Computed values

amorphous SiO₂ with a surface F coverage of 4.1 nm⁻², etch step (*O)SiF3 + HF(g) + H2O(g) → *OH + H2O(g) + SiF4(g) (HF breaking the last Si-O back bond, with H2O as the proton's relay; once the site has reacted with 2 HF), at the Si that starts bonded to F at 1.56, F at 1.57, F at 1.57 and O at 1.60 Å, whose 1.60 Å bond breaks, 1.45 nm² cell
functional: r2SCAN+rVV10
remark: one patch of a glass that a learned potential made; one site of one small amorphous model; the surface is metastable, as it has a lower form
bond length d_O–H in the product for the bond formed in the reaction: 0.97 Å

monoclinic HfO₂ (P2₁/c), V_O–Sr_Hf center, on the O site with 3 Hf neighbours at a mean 2.08 Å, net spin 1 μB at charge +1 and 0 μB at charge 0
functional: HSE06 + one-dimensional multiphonon theory
remark: one charge is never the lowest (negative U); the host also self-traps holes; from an extrapolated curve; such values missed their lab check badly, and real capture can be far faster
hole capture cross section by direct multiphonon emission at 300 K for the defect in charge state 0: 2e-15 cm²
hole capture cross section by direct multiphonon emission at 150 K for the defect in charge state 0: 6.8e-16 cm²
hole capture cross section by direct multiphonon emission at 450 K for the defect in charge state 0: 3.4e-15 cm²
nonradiative hole capture coefficient at 300 K, direct multiphonon emission, for a centre initially in charge state 0: 1.3e-08 cm³/s
thermal activation energy of σp near 300 K, hole capture by the defect in charge state 0: 0.04 eV